Simulation summary

1. alpha-gallium mononitride, ruthenium atom occupying a gallium lattice site (Ru_Ga), charge -1, spin 2, about Cs symmetry, nucleus: Ga with 4 N at 1.91 to 1.96 Å, 3.22 Å from the atom with the most spin, mean of 4 alike: HSE06 (remark: the ground state is unsure; the isotropic part lacks core polarization) A_iso(⁶⁹Ga) 12.7 MHz, b(⁶⁹Ga) (axial hf term, A∥ = a + 2b) 0.87 MHz